Computed values

r2SCAN+rVV10 gives the reaction [C5H7O2]* + HfCpCl3 → Cl* + [C5H7O2]Hf(C5H5)Cl2* (HfCpCl3 = trichloro(cyclopentadienyl)hafnium) at a full inhibitor layer of acetylacetone (enol) (bound by Hacac + OH* → C5H7O2* + H2O; 3.3 per nm²), less one molecule per cell, on amorphous HfO2 with 6.7 OH/nm² (1.19 nm² supercell) (remark: not checked against measurements; in the adsorbed product the ligand only bridges to the surface; one patch of a glass that a learned potential made) an energy of the adsorbed products relative to the separated reactants of -0.48 eV. rev-vdW-DF2//r2SCAN+rVV10 predicts that the reaction N-H* + HfCp(NMe2)3 → N-Hf(C5H5)(NMe2)2* + HNMe2 (HfCp(NMe2)3 = (cyclopentadienyl)tris(dimethylamido)hafnium) on α-cristobalite SiO2(101) slab terminated with NH2 at 4.9 groups/nm² (1.63 nm² supercell) (remark: not checked against measurements; the slab has a lower form; the surface is metastable, as it has a lower form) has an energy of the adsorbed products relative to the separated reactants of -0.64 eV, an overall reaction energy, separated reactants to separated products of -0.51 eV, an overall reaction energy, separated reactants to separated products (annealed surface) of -0.63 eV and a gaseous product desorption energy of 0.13 eV. optB88-vdW//r2SCAN+rVV10 predicts that the reaction [C3H4F3S]* + MoCl5 → Cl* + [C3H4F3S]MoCl4 at a full inhibitor layer of CF3C2H4SH (bound by CF3C2H4SH → C3H4SF3* + ½ H2; 5.6 per nm²), less one molecule per cell, on clean TiN(100) (1.78 nm² supercell) (remark: not checked against measurements; other bonds change too) has an overall reaction energy, separated reactants to separated products of -0.03 eV.